DFT results

Task: estimate the r2SCAN result for Nb5Hf2C5 [P-1].
Answer: volume per atom 13.3 Å3/atom

Task: estimate the the study of a defect in HSE06 (with r2SCAN's lattice and size correction) result for Sn replacing Sc (SnSc) in ScYS3 [Pnma].
Answer: HSE06 tin donor ionization energy 1.02 eV, HSE06 defect acceptor level above the VBM 1.78 eV and depth of the deepest CTL from the closest band edge (HSE06 hybrid functional) 1.02 eV